Computed values

Q: What does DFT-HSE06 give for Li$_{3}$Sc$_{3}$Ag$_{3}$Al$_{2}$Ga (Imm2)?
A: The formation energy is -0.4 eV/atom.

Q: What does PET-MAD-S 1.6 (machine-learned potential) give for YTaAl$_{4}$ (F$\bar{4}$3m)?
A: The lowest optical phonon at the zone centre (negative if imaginary) is 129.0 cm⁻¹.

Task: estimate the rVV10 result for ordered SnSSe$_{0.5}$Te$_{0.5}$ (P3m1) (remark: without LO-TO splitting).
Answer: highest zone-center phonon frequency 288 cm-1

Task: estimate the DFT-HSE06 result for ordered ScZr$_{0.5}$Ti$_{0.5}$Ag$_{4}$ (I4/mmm).
Answer: density of states within about 0.4 eV of the Fermi level 0.282 states/eV per atom, spin polarisation near the Fermi level 3.67 %, largest spin moment on one atom 1.230 μB and energy of mixing from ScTiAg4 and ScZrAg4 in the P4/mmm structure -20.76 meV/atom

Q: What does r2SCAN+rVV10 give for ordered GaP$_{0.25}$As$_{0.5}$Sb$_{0.25}$ (I$\bar{4}$)?
A: The formation energy is -0.4 eV/atom.

Q: What does DFT-r2SCAN give for VCo2Zn (P4/mmm)?
A: The lowest optical phonon at the zone centre (negative if imaginary) is 180.0 cm⁻¹.

Task: estimate the DFT-r2SCAN result for Sr$_{2}$MnZnO$_{2}$Te$_{2}$ (Cm).
Answer: hole mass (harmonic mean over directions) 0.793 m_e, highest zone-centre vibration of the computed cell 602.0 cm⁻¹ and largest spin moment on one atom 3.844 μB

Task: estimate the PET-MAD-S 1.6 (machine-learned potential) result for Zr$_{2}$Ti$_{3}$VO$_{2}$ (Imm2) (-3.6% [010] uniaxial strain).
Answer: volume 14 Å³/atom